Computed values

Crystal	Symmetry	System	Theory	Remark	Result
CHF$_2$(a) → CF$_2$(a) + H(a) on the Rh(100) facet	-	-	harmonic transition-state theory on RPBE//rev-vdW-DF2	-	log10(k$_1$/s⁻¹), forward step, T = 200 °C 10.2; log10(k$_1$/s⁻¹), forward step, T = 300 °C 10.5; log10(k$_1$/s⁻¹), forward step, T = 400 °C 10.8; log10 k$_b$ (s⁻¹ per site, unit coverages) at 300 °C 6.1
cubic Au (gold)	Fm$\bar{3}$m, #225	zirconium on a gold site at a coherent twin boundary (CTB) on (111), with respect to the same site in the bulk	PBEsol on rescaled r2SCAN geometries (VASP)	not checked against measurements	E$_{site}$ at d = 0.0 Å from the fault center (hexagonal layer) 0.042 eV; E$_{site}$ at d = 2.4 Å from the fault center (cubic layer) -0.001 eV
wurtzite aluminum nitride	-	yttrium–lithium defect pair ($\mathrm{Y_{Al}}$–$\mathrm{Li_{Al}}$), charge -1, spin 1/2, about Cs symmetry, nucleus: N with 2 Al at 1.84 Å, 1 Y at 2.16 Å and 1 Li at 2.18 Å, with the most spin	DD-PBE0 on HSE06 geometries	-	¹⁴N isotropic hyperfine coupling constant 25.2 MHz; nitrogen-14 anisotropic hyperfine parameter (A∥ − a)/2 32.9 MHz; quadrupolar coupling constant C$_Q$ for nitrogen-14 5.82 MHz; spin-up minus spin-down electron count in the atom's Voronoi cell 0.715 electrons
bare Al(111) surface	-	band of the symmetric C-H stretch of CH3 bonded to Al (one mode per cell) at the reacting site after the step SiMe3* → SiMe2* + Me* (earlier: SiMe3(NMe2) dissociates at its bond to NMe2), cell area 1.1 nm²	PBEsol	the product may have lower forms	mean internuclear distance r of the bonds taking part in the stretch 1.106 angstrom
CaCuSn	Imm2	r2SCAN structure, axes a < c < b	PBEsol	-	ballistic conductance per unit area across the (001) plane 0.216 ×10¹⁵ S/m²; ballistic conductance per unit area across the (100) plane 0.386 ×10¹⁵ S/m²; ballistic conductance per unit area across the (010) plane 0.224 ×10¹⁵ S/m²; ballistic conductance per unit area across the (110) plane 0.380 ×10¹⁵ S/m²; ballistic conductance per unit area across the (101) plane 0.351 ×10¹⁵ S/m²; ballistic conductance per unit area across the (011) plane 0.220 ×10¹⁵ S/m²
3C-silicon carbide	-	tungsten atom occupying a silicon lattice site, 3C polytype, charge +1, spin 1/2, about D2d symmetry, nucleus: W with 4 C at 1.99 Å, part of the defect and with the most spin	DD-PBE0 on HSE06 geometries	transition-metal guests' couplings missed their lab check; the orbital term is left out, and may be large; the isotropic part lacks core polarization	¹⁸³W anisotropic HFCC (A∥ − A$_{iso}$)/2 -25.9 MHz
cubic Nb (niobium)	Im$\bar{3}$m, #229	chlorine interstitial defect, most stable position, Cl coordination: 6 Nb	r2SCAN	rough, from a coarse k-mesh	defect relaxation volume 20.5 Å3
Si3Ge (P-4m2) with Tl on 2.08% of the Si sites (7.5×10²⁰ cm⁻³)	-	ordered alloy, periodic array of neutral dopants, site beside 2 Si and 2 Ge, at the undoped r2SCAN lattice, site symmetry mm2	r2SCAN	the same calculation in HSE06 missed its lab check; another form is close in energy, and other methods may prefer it	Δm*$_{opt}$/m*$_{opt}$ due to SOC (undoped host, rigid bands, same p) 5 %
monoclinic InGaZnO$_4$ (IGZO)	P2/m, #10	nitrogen–nitrogen defect pair ($\mathrm{N_{O}}$–$\mathrm{N_{O}}$), Ga and Zn ordered in rows, charge +2, spin 1, on the O site with 2 Ga and 2 Zn at a mean 1.99 Å and the O site with 3 In and 1 Zn at a mean 2.12 Å, about C1 symmetry, nucleus: O with 2 Ga at 1.90 to 1.96 Å and 2 Zn at 2.02 to 2.10 Å, 3.64 Å from the atom with the most spin	HSE06	the ground state is unsure	principal component of A(¹⁷O) with the smallest absolute value -4.87 MHz; intermediate-magnitude principal value of the ¹⁷O hyperfine tensor -4.98 MHz; ¹⁷O A-tensor eigenvalue of largest magnitude -9.19 MHz; core-polarisation term of the isotropic ¹⁷O HFCC 0.89 MHz
amorphous In-Zn oxide (In:Zn = 1:2)	-	O atom (neighbours Zn at 1.92 Å (which has 4 O), Zn at 1.98 Å (5 O), In at 2.07 Å (6 O)), defect-free, quenched sample 3, 1 eV broadening, energy scale calibrated to ZnO's measured peak	r2SCAN with a full core hole	such values missed their lab check; a learned potential made the glass	O K-edge absorption onset at a cross section of 0.25 Mb 531.65 eV; center of gravity of the O K-edge absorption from 528 to 548 eV 538.46 eV; X-ray absorption peak energy E$_p$ (O K edge, 1st of 3 peaks) 533.5 eV; absorption peak position E$_{peak}$ at the O K edge (peak 2 of 3) 538.8 eV; oxygen K-edge NEXAFS peak position (3rd peak out of 3) 544.3 eV
the reaction SiH2I2* → SiH2I* + I* on Si-terminated tetragonal MoSi2(112) precovered with 14.5 F per nm²	-	1.24 nm² cell	r2SCAN+rVV10//rev-vdW-DF2	the same calculation in rev-vdW-DF2 missed its lab check on clean surfaces' barriers; the layer has a lower arrangement that the search missed; the surface itself rearranges; the layer rearranges into a higher form than its reference, and a lower one may exist; may include a further rebuilding of the surface; only an estimate, as no saddle converged	transition-state level on the energy profile, with the gas-phase reactant as zero 4.72 eV; transition-state energy relative to that on the clean surface, both referenced to the gas phase 5.15 eV
Al(CH$_3$)$_3$Br* + ZrBr$_3$* → Al(CH$_3$)$_2$Br* + Zr(CH$_3$)Br$_3$* on the Al-terminated (110) surface of D0₂₃ ZrAl$_3$	-	-	rev-vdW-DF2	this method puts whole depositions too far uphill	reaction energy relative to isolated adsorbed species, without coadsorbate interactions -1.10 eV
Si$_4$O$_5$N$_2$ in the amorphous state	-	reaction Si-N + HBr → Si-Br + H-N of one molecule with one Si-N bond, one site selected as typical, initial bond length 1.73 Å, attacked Si linked to 2 O and 2 N, leaving-group N to 3 Si at 107° and 129° to the bond being broken	rev-vdW-DF2 on r2SCAN+rVV10 geometries	not checked against measurements; a learned potential made the glass	reactant complex energy with respect to the isolated molecule and the empty glass -0.39 eV
In-Ga-Zn oxide (amorphous, 2:3:1 metal atomic ratio)	-	Zn atom (with a share of the trapped electrons; neighbours O at 1.94, 1.99 and 2.00 Å; nearest metal In at 2.82 Å; 3.69 Å from the defect) at interstitial H (charge -1; as a hydroxyl; nearest metals Ga at 2.5 Å, In at 2.7 Å, In at 2.8 Å, In at 3.0 Å and Ga at 3.0 Å)	HSE06 on r2SCAN geometries	such values missed their lab check; a learned potential made the glass; it may ionize in a larger cell; metals trap two of the electrons, and in HSE06 such forms are almost never as stable as charge +1	⁶⁷Zn quadrupolar coupling constant C_Q 23.5 MHz; EFG asymmetry parameter η 0.58
amorphous In-Zn oxide (In:Zn = 1:3)	-	Zn atom (bonded to 4 O; to 5 O without the defect; 2.75 Å from the defect) at an O vacancy with one H 4.1 Å away (charge -1; as H on metal; the missing O was bonded to 1 In and 3 Zn; the metals nearest to the vacant site are In at 1.4 Å, Zn at 1.8 Å, Zn at 2.1 Å, Zn at 2.7 Å and Zn at 3.3 Å)	r2SCAN	such values missed their lab check; a learned potential made the glass; it may ionize in a larger cell; metals trap two of the electrons, and in HSE06 such forms are almost never as stable as charge +1; the sign means little, as η is near 1	⁶⁷Zn quadrupolar coupling constant C_Q -20.8 MHz; EFG asymmetry parameter η 0.97
cleavage of the Si-H bond of SiH$_2$(GeH$_3$)-H (a cluster model of SiGe) by F⁻ with NH$_4$⁺ in aqueous solution	-	3 extra explicit H2O, [preassociated etchant] = 1 M, associative mechanism	ωB97M-V/SMD//B3LYP-D4	this method missed its lab check	G$_{rel}$ of the reactant complex (RC) at 25 °C, with the infinitely separated reactants set to zero 33.5 kJ/mol; ΔG$_{TS1}$ relative to the sum of the isolated reactants (Si–F bond making, T = 25 °C) 66.1 kJ/mol; Gibbs energy of the addition intermediate at 25 °C measured from the isolated reactants 45.8 kJ/mol; Gibbs free energy of TS2 (Si–H bond cleavage with H transfer) relative to the separated reactants at 25 °C 95.0 kJ/mol; free energy of the product complex with respect to the isolated reactants at 25 °C -22.5 kJ/mol
gas-phase reaction BBr$_3$ + HN(CH$_3$)$_2$ → BBr$_2$N(CH$_3$)$_2$ + HBr	-	-	ωB97X-D3(BJ)	-	r(B–Br) of the reacting bond in the first reactant 1.89 angstrom; B–Br Mayer bond order in the first reactant (reacting bond) 1.38; Hirshfeld stockholder charge of the first reactant's boron atom 0.09 e; reacting H-N bond distance in reactant 2 1.01 angstrom; Mayer bond order of the reacting H-N bond in the second reactant 0.98
tetragonal AlInP$_2$	P$\bar{4}$m2, #115	vanadium atom occupying an aluminum lattice site	r2SCAN	-	nearest-neighbor V-P distance (charge state +1) 2.34 angstrom; V off-site displacement, q = +1 0.01 angstrom; nearest-neighbor V-P distance (charge state 0) 2.40 angstrom; V off-site displacement, q = 0 0.01 angstrom; nearest-neighbor V-P distance (charge state -1) 2.42 angstrom; V off-site displacement, q = -1 0.14 angstrom
amorphous oxide of Ga and Zn in the atomic ratio 2:1	-	Ga atom (bonded to 4 O; to 5 O without the defect; 2.41 Å from the defect) at an O vacancy with one H 2.2 Å away (charge -1; as H on metal; the missing O was bonded to 2 Ga and 1 Zn; the metals nearest to the vacant site are Ga at 1.2 Å, Zn at 1.9 Å, Ga at 2.4 Å, Ga at 2.7 Å and Zn at 3.1 Å)	HSE06 on r2SCAN geometries	such values missed their lab check; a learned potential made the glass; metals trap two of the electrons	⁷¹Ga NMR quadrupolar coupling parameter C_Q 17.9 MHz
bixbyite In2O3	Ia-3	Sn on In's site next to interstitial O, in its lowest form at each charge	r2SCAN	the pair may not be bound; the supercell may bias an open shell's anisotropy; not checked against measurements	lower bound over defect orientations of the formation energy change per unit tensile biaxial strain in the (001) plane, charge +2, Fermi level at VBM -121 meV/%; upper bound over defect orientations of the formation energy change per unit tensile biaxial strain in the (001) plane, charge +2, Fermi level at VBM -51 meV/%; strain sensitivity of the defect formation energy under [110] uniaxial tensile stress, signed minimum over orientations (q = +2, Fermi level at VBM) -89 meV/%; maximum strain derivative of the defect formation energy over orientations, uniaxial tension along [110], charge state +2, Fermi level at the VBM 14 meV/%
wet-chemical oxidation of silicon by an aqueous HCl/H$_2$O$_2$ mixture as modeled at the Si-Si bond of the SiHF$_2$-SiH$_3$ cluster	-	multi-step oxidation pathway, 3 extra explicit waters, 1 mol L⁻¹ pre-associated etchant	ωB97M-V/C-PCM//B3LYP-D4	this method missed its lab check	G$_{rel}$ of the reactant complex (RC) at 25 °C, with the infinitely separated reactants set to zero 26.1 kJ/mol; Gibbs energy of the addition intermediate at 25 °C measured from the isolated reactants 55.5 kJ/mol; Gibbs energy of the second transition state relative to the separated reactants (2 Si-O bonds form, Si-Si breaks, O-O breaks and H transfer, 25 °C) 88.4 kJ/mol; free energy of the product complex with respect to the isolated reactants at 25 °C -540.7 kJ/mol
gas-phase oxidative addition Ru(cymene) + HF → RuH(cymene)F	-	cymene: p-cymene	ωB97X-D3(BJ)	-	distance in the product between the formerly bonded F and H atoms 2.50 angstrom; F-H Mayer BO (cleaved bond, product) 0.00; newly formed Ru–F bond distance in the product 1.93 angstrom; Mayer's bond order for the new ruthenium-fluorine bond in the reaction product 0.64; newly formed Ru–H bond distance in the product 1.60 angstrom; Mayer's bond order for the new ruthenium-hydrogen bond in the reaction product 0.94
the aqueous equilibrium [Ge(C2H4NO2)(OH)5]²⁻ + C2H5NO2 ⇌ [Ge(C2H4NO2)2(OH)4]²⁻ + H2O	-	ligand, in any protonation state: glycinate	ωB97M-V/SMD//B3LYP-D4 with 12 explicit outer waters	not checked against measurements, and ωB97M-V/SMD's mean absolute error on binding constants is 2.5 log units	log10 equilibrium constant (25 °C) -2.0; standard Gibbs free energy of reaction at 25 °C 11.7 kJ/mol
clean Si(001)-2×1 with +3.0% in-plane biaxial strain	-	reaction Bi (second layer) + Si (top layer) → Bi (top layer) + Si (second layer) (direct exchange between the top two layers; the two bonded atoms swap places directly, with no adatom or vacancy to help), 2.51 nm² surface cell	rev-vdW-DF2//r2SCAN+rVV10	not checked against measurements; a bare dimer is flat rather than buckled in some state; its electronic state is in doubt; on this stretched face a flat dimer may be lower	reaction energy -1.10 eV
amorphous In-Ga oxide (In:Ga = 1:2)	-	In atom (bonded to 6 O at 2.07 to 2.53 Å), defect-free, quenched sample 4	r2SCAN with semicore states	such values missed their lab check, which had only other elements; a learned potential made the glass	C_Q(¹¹⁵In) -182 MHz
amorphous oxide of Ga and Zn in the atomic ratio 1:1	-	O atom (bonded to 3 Ga and 1 Zn at 1.92 to 2.10 Å), pristine structure from quench run 3	LAK on r2SCAN geometries	such values missed their lab check; a learned potential made the glass	¹⁷O quadrupole coupling C_Q (eQV_zz/h) -2.95 MHz
orthorhombic HfO$_2$ (hafnium oxide)	Pca2$_1$, #29	yttrium–titanium defect pair ($\mathrm{Y_{Hf}}$–$\mathrm{Ti_{Hf}}$), charge 0, spin 1/2, about C1 symmetry, nucleus: Ti with 7 O at 1.88 to 2.29 Å, part of the defect, 2.15 Å from the atom with the most spin	HSE06	transition-metal guests' couplings missed their lab check; a lower, rearranged state exists; the electron may be partly the host's own; the orbital term is left out, and may be large	⁴⁷Ti anisotropic hyperfine coupling b (A∥ = a + 2b) -0.25 MHz
cubic Co (cobalt)	Fm$\bar{3}$m, #225	tensile axis ∥ [100], all other σ$_{ij}$ = 0	PBEsol	-	lowest vibrational frequency of a small supercell strained 10% in tension (rigid translations removed, imaginary shown as negative) 1.93 THz; lowest vibrational frequency of a small supercell strained 12.5% in tension (rigid translations removed, imaginary shown as negative) 0.85 THz
a single Ag adatom on Ru(0001) under 3% of biaxial compression	-	-	r2SCAN+rVV10	-	shortest distance to an Ru atom at the most stable adsorption site 2.73 angstrom; adatom z coordinate at its ground-state site, with the clean surface's topmost atom at z = 0 2.26 angstrom; Bader charge in the ground-state adsorption site 0.08 e; absolute Hirshfeld spin moment of the adatom at its most stable site 0.00 μB; hcp−fcc hollow-site energy difference 0.003 eV
cubic SiC (3C, F-43m) with 3.12% of the silicon atoms replaced by sulfur (1.5×10²¹ cm⁻³)	-	neutral impurities periodically arranged on sites of 3m symmetry, undoped crystal's r2SCAN cell dimensions, no spin-orbit interaction	LAK on r2SCAN geometries	not checked against measurements	E$_V$(doped) − E$_V$(undoped) with the host cores aligned -0.002 eV; band-unfolding weight of the VBM state 91 %; S contribution to the valence band maximum 2.7 %
amorphous oxide of Ga and Zn in the atomic ratio 1:5	-	O atom (bonded to 1 Ga and 2 Zn; 3.43 Å from the defect) at interstitial H (charge +1; as a hydroxyl; nearest metals Zn at 2.5 Å, Zn at 2.6 Å, Zn at 2.6 Å, Zn at 2.7 Å and Zn at 2.7 Å)	HSE06 on r2SCAN geometries	such values missed their lab check; a learned potential made the glass; includes a lasting rearrangement of the glass	¹⁷O quadrupole coupling C_Q (eQV_zz/h) 2.60 MHz
tetragonal HfSiO$_4$ (hafnium silicate)	I4$_1$/amd, #141	fluorine–boron defect pair ($\mathrm{F_{O}}$–$\mathrm{B_{Si}}$), charge +1, spin 1/2, about Cs symmetry, nucleus: O with 1 Si at 1.63 Å and 2 Hf at 2.09 to 2.34 Å, 2.85 Å from the atom with the most spin, mean of 2 alike	r2SCAN on HSE06 geometries	in a test radical the isotropic part was over 25% off the all-electron value	isotropic hyperfine parameter a for ¹⁷O -4.67 MHz; ¹⁷O anisotropic HFCC A$_{aniso}$ (A∥ = A$_{iso}$ + 2A_aniso) -4.81 MHz